Simulation summary

Compound, Symmetry, Case, Functional, Surface energy γ [J/m²]
monoclinic CsAuTeSe2, C2/c, "(001)-oriented surface, 3.6 Å film", r²SCAN, 0.1